DFT results

ordered Hg$_{0.6}$Zn$_{0.4}$Se$_{0.2}$Te$_{0.1}$S$_{0.7}$ in Pm, lattice fixed to that of Cd$_6$Zn$_4$Se$_2$TeS$_7$
functional: r²SCAN
mean distance to the nearest neighbour: 2.448 Å
mean distance from the Hg site to its 4 nearest neighbours: 2.595 Å

ordered SnCdTe$_{0.75}$Se$_{1.25}$ in Cmm2, lattice fixed to that of Sn$_4$Zn$_4$Te$_3$Se$_5$
functional: r²SCAN+rVV10
mean distance to the nearest neighbour: 2.758 Å
mean distance from the Cd site to its 8 nearest neighbours: 2.902 Å

Ca$_8$Te$_3$SeH$_8$ in C2/m, lattice fixed to that of Sr$_8$Te$_3$SeH$_8$
functional: PBEsol
mean distance to the nearest neighbour: 2.605 Å
mean distance from the Ca site to its 4 nearest neighbours: 2.416 Å

CoNi5Al in I4mm, on the lattice of CoCu5Al
functional: PBEsol
mean distance to the nearest neighbour: 2.504 Å
mean distance from the Ni site to its 12 nearest neighbours: 2.548 Å

AgAl in P6/mmm, lattice fixed to that of AgIn
functional: r²SCAN
mean distance to the nearest neighbour: 2.892 Å
mean distance from the Al site to its 6 nearest neighbours: 2.899 Å

TiCo$_4$Al$_3$ in P4/mmm, +2.4% biaxial strain in (110), no Poisson relaxation
functional: r²SCAN
mean distance to the nearest neighbour: 2.495 Å
shortest distance from Co to its first shell of neighbours: 2.492 Å
longest distance from Co to its first shell of neighbours: 2.535 Å

NbSn$_2$Se$_6$ in C2/m, lattice fixed to that of NbSn$_2$S$_6$
functional: r²SCAN+D3(BJ)
mean distance to the nearest neighbour: 2.599 Å
mean distance from the Se site to its 3 nearest neighbours: 2.633 Å

stannite Cu$_2$CdGeSe$_4$, +2.4% strain along the [110] axis, no transverse cell relaxation
functional: r²SCAN
mean distance to the nearest neighbour: 2.455 Å
shortest distance from Cu to its first shell of neighbours: 2.426 Å
longest distance from Cu to its first shell of neighbours: 2.439 Å

LaCuV$_2$O$_7$Cl in P4/mmm, lattice fixed to that of LaCuTa$_2$O$_7$Cl
functional: r²SCAN
mean distance to the nearest neighbour: 2.014 Å
mean distance from the V site to its 6 nearest neighbours: 1.961 Å

TaMoCo$_4$Al$_2$ in P4/mmm, +1.5% biaxial strain in (001), no Poisson relaxation
functional: PBEsol
mean distance to the nearest neighbour: 2.554 Å
shortest distance from Mo to its first shell of neighbours: 2.549 Å
longest distance from Mo to its first shell of neighbours: 2.549 Å

YMnCuAs$_2$ in I-4m2, lattice fixed to that of YMnCuP$_2$
functional: PBEsol
mean distance to the nearest neighbour: 2.419 Å
mean distance from the As site to its 5 nearest neighbours: 2.312 Å

CsK$_2$MnSe$_4$ in I-42m, collinear up-up-down state
functional: PBEsol
mean distance to the nearest neighbour: 2.638 Å

LiLuS$_2$ in R-3m, -4.5% biaxial strain in (0001), no Poisson relaxation
functional: HSE06
mean distance to the nearest neighbour: 2.599 Å
shortest distance from Lu to its first shell of neighbours: 2.628 Å
longest distance from Lu to its first shell of neighbours: 2.628 Å

ordered CaSb$_{1.5}$As$_{0.5}$P in P1, lattice fixed to that of Ba$_2$Sb$_3$AsP$_2$
functional: HSE06
mean distance to the nearest neighbour: 2.584 Å

ZrNb2MoB4 in R-3m, on the lattice of ZrNb2MoC4
functional: r²SCAN
mean distance to the nearest neighbour: 2.237 Å
mean distance from the B site to its 6 nearest neighbours: 2.253 Å

Na$_2$InScSe$_4$ in I-4, lattice fixed to that of Na$_2$InGaSe$_4$
functional: PBEsol
mean distance to the nearest neighbour: 2.608 Å
mean distance from the Sc site to its 4 nearest neighbours: 2.530 Å

GeSi$_{12}$C in R3m, +1.5% biaxial strain in (0001), no Poisson relaxation
functional: r²SCAN
mean distance to the nearest neighbour: 2.283 Å
shortest distance from Si to its first shell of neighbours: 1.914 Å
longest distance from Si to its first shell of neighbours: 2.409 Å

Na$_6$Si$_2$O$_7$ in P2/c, +2% biaxial strain in (001), no Poisson relaxation
functional: r²SCAN
mean distance to the nearest neighbour: 1.891 Å
shortest distance from Na to its first shell of neighbours: 2.246 Å
longest distance from Na to its first shell of neighbours: 2.517 Å

ordered Rb$_{0.5}$Na$_{0.5}$TaO$_3$ in Amm2
functional: PBEsol
remark: doubtful
mean distance to the nearest neighbour: 2.142 Å

SrCd$_2$Sb$_2$ in P-3m1, lattice fixed to that of SrCd$_2$As$_2$
functional: r²SCAN
mean distance to the nearest neighbour: 2.842 Å
mean distance from the Sb site to its 7 nearest neighbours: 2.946 Å

GdKSe$_2$ in R-3m, lattice fixed to that of GdTlSe$_2$
functional: PBEsol
mean distance to the nearest neighbour: 2.969 Å
mean distance from the K site to its 6 nearest neighbours: 3.260 Å

Zr$_2$S$_3$ in C2/m, -2.25% strain along the [100] axis, no transverse cell relaxation
functional: r²SCAN
mean distance to the nearest neighbour: 2.527 Å
shortest distance from Zr to its first shell of neighbours: 2.522 Å
longest distance from Zr to its first shell of neighbours: 2.628 Å

CoPt$_3$ in C2/m, spin spiral, turn angle 120°
functional: PBEsol
mean distance to the nearest neighbour: 2.665 Å

SrIr$_2$P$_2$ in I4/mmm, +3% strain along the [110] axis, no transverse cell relaxation
functional: r²SCAN
mean distance to the nearest neighbour: 2.555 Å
shortest distance from Sr to its first shell of neighbours: 3.280 Å
longest distance from Sr to its first shell of neighbours: 3.610 Å